r2SCAN meta-GGA predicts that Ni$_2$CuW (space group I-4m2) has an electronic DOS in a window of about ±0.2 eV centered on the Fermi energy of 0.848 states/eV per atom, a mean Fermi speed of 2.329 10⁵ m/s, an unscreened plasma energy averaged over polarisation directions of 3.806 eV, a basal-plane Drude plasma energy ħω_p of 4.476 eV, a Drude plasma energy ħω_p along the c axis of 1.840 eV and an orientation-averaged ρλ product of 10.65 10⁻¹⁶ Ω m².

SevenNet-0 (machine-learned potential) gives Pb$_2$Al$_2$KCs (space group P4mm) a cell volume per atom of 37.6 Å³/atom.